First-principles data

formula, space group, system, functional, remark, result
WC, P-6m2, "In at the C position, Δμ_i ≤ 0 and vacancy E_f ≥ 0 as the only bounds on the rich limits, no limits from other compounds", PBEsol on r2SCAN geometries, not checked against measurements, "solution energy (W-rich, In from bulk In) 10.27 eV; solution energy (C-rich, In from bulk In) 10.76 eV"
monoclinic β-Ga2O3 (C2/m) with 4.17% of the Ga atoms replaced by Te (1.6×10²¹ cm⁻³), -, "periodically repeated neutral dopants, site with 6 O neighbors and point symmetry m, r2SCAN lattice constants of the pristine host, no SOC", r2SCAN, "not checked against measurements; another form is close in energy, and other methods may prefer it; the conduction band edge is ill-defined", shift on doping of the lowest level into which the conduction band edge splits (majority spin) -2.353 eV; spectral weight of the lowest level into which the conduction band edge splits (majority spin) 21 %; shift on doping of the second-lowest level into which the conduction band edge splits (majority spin) 0.088 eV; spectral weight of the second-lowest level into which the conduction band edge splits (majority spin) 9 %; shift on doping of the third-lowest level into which the conduction band edge splits (majority spin) 0.420 eV; spectral weight of the third-lowest level into which the conduction band edge splits (majority spin) 68 %
bare Ru(0001), -, "band of the antisymmetric C-H stretch of CH2 bonded to C and Ru (one mode per cell) at the reacting site after the step Pt(MeCp)Me3 → C9H15Pt* + H* (Pt(MeCp)Me3 dissociates at a C-H bond of the ring's methyl), 1.0 nm² cell", rev-vdW-DF2, such values missed their lab check in r2SCAN+rVV10; the product may have lower forms, harmonic wavenumber 3035 cm-1
WSi2, I4/mmm, "suspended 2 nm diameter [110]-oriented nanowire, 106 atoms per unit cell, composition W36Si70", PBEsol on rescaled r2SCAN geometries, this method missed its lab check on elements' work functions, work function 4.47 eV
non-crystalline Ga-Zn oxide of metal composition Ga:Zn = 5:1, -, "O atom (bonded to 2 Ga and 1 Zn; 2.39 Å from the defect) at an O vacancy (charge +2; the missing O was bonded to 2 Ga and 1 Zn; nearest metals Zn at 2.1 Å, Ga at 2.4 Å, Ga at 2.6 Å, Ga at 2.9 Å and Ga at 3.2 Å)", HSE06 on r2SCAN geometries, such values missed their lab check; a learned potential made the glass, quadrupole coupling C_Q of ¹⁷O 6.89 MHz
OH-terminated m-ZrO2(-111) (4.5 bridging OH nm⁻²), -, "surface Zr atom (bonded to 6 O; 1.3 Å below the adsorbate-free surface's top heavy atom) beside intact adsorbed GaMe3, coverage 0.75 × 10¹⁴ cm⁻²", r2SCAN ΔSCF on r2SCAN+rVV10 geometries, "its lab check passed, but had no case like this; a bond of the surface opens; less sure for a transition metal in a compound", initial-state part of the Zr 3d5/2 shift (relative to the substrate's own line) 0.32 eV
Nb_5 on single-layer MoSe2, -, "minimum-energy configuration found, non-reacted with the surface", r2SCAN+rVV10, this method missed its lab check, binding energy per atom against isolated adatoms (positive if bound) 2.06 eV; energy to detach one atom as an isolated adatom 3.11 eV; energy per atom relative to the bulk metal 2.53 eV; binding energy per atom against free atoms (positive if bound) 4.23 eV
MgAl2O4 spinel, Fd-3m, "W interstitial defect, Δμ_i = 0 for all elements, relative to the elemental phases", HSE06, a lower state may be missing; a hybrid suits this metal reservoir poorly; not checked against measurements, formation energy with Fermi level at valence band top (charge 0) 12.88 eV; formation energy with Fermi level at valence band top (charge -1) 19.28 eV; formation energy with Fermi level at valence band top (charge -2) 26.02 eV; formation energy with Fermi level at valence band top (charge -3) 33.20 eV